Computed values

Task: estimate the r2SCAN+rVV10 result for O12 Si3 Sn2 Ti1 [P2].
Answer: energy of mixing ΔE_mix (reference states: TiSiO4 and SnSiO4, both in space group P2) -4.259 meV per atom